Computed values

With ωB97M-V//ωB97X-D3(BJ), we obtain for the gas-phase dissociation CoCp(NMe3)⁻ (in loosely held pieces) → Co(NMe3) + Cp⁻ (remark: not checked against measurements; the ion is at best metastable; a dipole-bound anion wouldn't show in this basis) a dissociation energy at 0 K of 1.11 eV.

Calculations on the gas-phase dissociation CrO2H(NMe2)⁺ (rearranged) → CrO2H⁺ (rearranged) + NMe2 with ωB97M-V//ωB97X-D3(BJ) (remark: not checked against measurements; unsure, as CCSD(T) disagrees; the double hybrid and the other functionals disagree; spin-contaminated) yield a dissociation energy at 0 K of 3.55 eV.

With ωB97M-V//ωB97X-D3(BJ), we obtain for the gas-phase dissociation Hf(EtCp)(NMe2)2⁺ (rearranged) → Hf(EtCp)(NMe2) + NMe2⁺ (rearranged) (remark: not checked against measurements; spin-contaminated) a dissociation energy at 0 K of 4.79 eV.

Calculations on the gas-phase dissociation YCl3(NCMe)⁻ (rearranged) → YCl2(NCMe) + Cl⁻ (NCMe: acetonitrile) with ωB97M-V//ωB97X-D3(BJ) (remark: not checked against measurements) yield a dissociation energy at 0 K of 3.09 eV.

Calculations on the gas-phase dissociation Fe(C2Me2)(CO)4⁺ → Fe(CO)4 + MeC≡CMe⁺ (C2Me2: 2-butyne) with ωB97M-V//ωB97X-D3(BJ) (remark: not checked against measurements; the double hybrid and the other functionals disagree; a ground state's spin is unsure) yield a dissociation energy at 0 K of 3.51 eV.

Calculations on the gas-phase dissociation Ta(NtBu)(NMe2)3⁺ → Ta(NtBu)(NMe2)2 + NMe2⁺ (rearranged) with ωB97M-V//ωB97X-D3(BJ) (remark: not checked against measurements) yield a dissociation energy at 0 K of 2.65 eV.

Calculations on the gas-phase dissociation Co(CO)(NO)(PMe3)⁻ → Co(CO)(NO)⁻ + PMe3 with ωB97M-V//ωB97X-D3(BJ) (remark: not checked against measurements; spin-contaminated) yield a dissociation energy at 0 K of 0.74 eV.

Calculations on the gas-phase dissociation SbCl3(SMe2)⁺ (in loosely held pieces) → SbCl2(SMe2)⁺ + Cl with ωB97M-V//ωB97X-D3(BJ) (remark: not checked against measurements) yield a dissociation energy at 0 K of 1.40 eV.

With ωB97M-V//ωB97X-D3(BJ), we obtain for the gas-phase dissociation Ti(tBu)(OMe)3⁻ → Ti(tBu)(OMe)2 + OCH3⁻ (remark: not checked against measurements) a dissociation energy at 0 K of 3.32 eV.

With ωB97M-V//ωB97X-D3(BJ), we obtain for the gas-phase dissociation TeH(hmds)⁻ → Te(hmds) + H⁻ (hmds: bis(trimethylsilyl)amido) (remark: not checked against measurements) a dissociation energy at 0 K of 2.78 eV.

With ωB97M-V//ωB97X-D3(BJ), we obtain for the gas-phase dissociation CoCp(CO)(NCMe)⁺ → Co(CO)(NCMe)⁺ + Cp (NCMe: acetonitrile) (remark: not checked against measurements; the double hybrid and the other functionals disagree) a dissociation energy at 0 K of 2.68 eV.

Calculations on the gas-phase dissociation Se(NH2)(NHtBu)⁻ → Se(NH2)⁻ + NHtBu with ωB97M-V//ωB97X-D3(BJ) (remark: not checked against measurements; the ion is at best metastable) yield a dissociation energy at 0 K of 0.64 eV.

With ωB97M-V//ωB97X-D3(BJ), we obtain for the gas-phase dissociation Hf(OMe)4(thf)⁺ → Hf(OMe)4 + THF⁺ (thf: tetrahydrofuran) (remark: not checked against measurements) a dissociation energy at 0 K of 1.81 eV.

Calculations on the gas-phase dissociation SeH(hmds)⁺ → Se(hmds)⁺ + H (hmds: bis(trimethylsilyl)amido) with ωB97M-V//ωB97X-D3(BJ) (remark: not checked against measurements; a ground state's spin is unsure) yield a dissociation energy at 0 K of 2.87 eV.

Calculations on the gas-phase dissociation BMe2Ph⁺ → BMe2 + Ph⁺ with ωB97M-V//ωB97X-D3(BJ) (remark: not checked against measurements) yield a dissociation energy at 0 K of 4.40 eV.

Calculations on the gas-phase dissociation Hf(OMe)3(OSiMe3)⁻ → Hf(OMe)2(OSiMe3) + OCH3⁻ with ωB97M-V//ωB97X-D3(BJ) (remark: not checked against measurements; the ion is at best metastable) yield a dissociation energy at 0 K of 3.04 eV.

With ωB97M-V//ωB97X-D3(BJ), we obtain for the gas-phase dissociation BMe2Ph⁺ → BMePh⁺ + CH3 (remark: not checked against measurements) a dissociation energy at 0 K of 1.39 eV.

Calculations on the gas-phase dissociation Pt(OH)(hfac)⁻ → Pt(OH) + hfac⁻ (hfac: hexafluoroacetylacetonato) with ωB97M-V//ωB97X-D3(BJ) (remark: not checked against measurements) yield a dissociation energy at 0 K of 2.12 eV.

Calculations on the gas-phase dissociation Fe(acac)3⁻ → Fe(acac)2 + acac⁻ (acac: acetylacetonato) with ωB97M-V//ωB97X-D3(BJ) (remark: not checked against measurements) yield a dissociation energy at 0 K of 1.34 eV.

With ωB97M-V//ωB97X-D3(BJ), we obtain for the gas-phase dissociation YCp2(SiH3)⁺ (rearranged) → YCp(SiH3) + Cp⁺ (remark: not checked against measurements) a dissociation energy at 0 K of 6.13 eV.

With ωB97M-V//ωB97X-D3(BJ), we obtain for the gas-phase dissociation TaCl4(Me-amd)⁺ → TaCl4 + Me-amd⁺ (rearranged) (Me-amd: N,N'-dimethylacetamidinato) (remark: not checked against measurements) a dissociation energy at 0 K of 3.90 eV.

With ωB97M-V//ωB97X-D3(BJ), we obtain for the gas-phase dissociation Se(NHMe)(NEtMe)⁺ → Se(NEtMe)⁺ + NHMe (remark: not checked against measurements; the ion is at best metastable) a dissociation energy at 0 K of 2.39 eV.

With ωB97M-V//ωB97X-D3(BJ), we obtain for the gas-phase dissociation SeCl(OtBu)⁻ → SeCl⁻ + OtBu (remark: not checked against measurements) a dissociation energy at 0 K of 1.64 eV.

Calculations on the gas-phase dissociation La(NH2)(NEtMe)2⁻ → La(NEtMe)2 + NH2⁻ with ωB97M-V//ωB97X-D3(BJ) (remark: not checked against measurements) yield a dissociation energy at 0 K of 3.67 eV.

Calculations on the gas-phase dissociation Hf(NMe2)3(NSi2H6)⁺ (rearranged) → Hf(NMe2)3⁺ + NSi2H6 with ωB97M-V//ωB97X-D3(BJ) (remark: not checked against measurements) yield a dissociation energy at 0 K of 3.27 eV.

With ωB97M-V//ωB97X-D3(BJ), we obtain for the gas-phase dissociation Ti(tBu)(OMe)3⁺ → Ti(tBu)(OMe)2 + OCH3⁺ (rearranged) (remark: not checked against measurements) a dissociation energy at 0 K of 4.43 eV.

Calculations on the gas-phase reaction Ru(C2H4)(CO)4⁻ (weakly bound complex) → Ru(CO)4⁻ + C2H4 with ωB97M-V//ωB97X-D3(BJ) (remark: not checked against measurements) yield a dissociation energy at 0 K of 0.10 eV.

Calculations on the gas-phase dissociation GaCpMe2⁻ → GaCpMe + CH3⁻ with ωB97M-V//ωB97X-D3(BJ) (remark: not checked against measurements) yield a dissociation energy at 0 K of 3.17 eV.

Calculations on the gas-phase dissociation PdCp2⁻ (rearranged) → PdCp⁻ (rearranged) + Cp with ωB97M-V//ωB97X-D3(BJ) (remark: not checked against measurements) yield a dissociation energy at 0 K of 2.53 eV.

With ωB97M-V//ωB97X-D3(BJ), we obtain for the unimolecular decomposition [MgH(NiPr2)]⁺ → MgH + [NiPr2]⁺ (rearranged) in the gas phase (remark: not checked against measurements) a dissociation energy at 0 K of 0.73 eV.

With ωB97M-V//ωB97X-D3(BJ), we obtain for the gas-phase dissociation CrO2Et2⁻ → CrO2Et⁻ (rearranged) + C2H5 (remark: not checked against measurements; unsure, as CCSD(T) disagrees; the double hybrid and the other functionals disagree) a dissociation energy at 0 K of 1.96 eV.

Calculations on the gas-phase dissociation SbCl2(OSiMe3)⁻ → SbCl(OSiMe3)⁻ + Cl with ωB97M-V//ωB97X-D3(BJ) (remark: not checked against measurements) yield a dissociation energy at 0 K of 3.56 eV.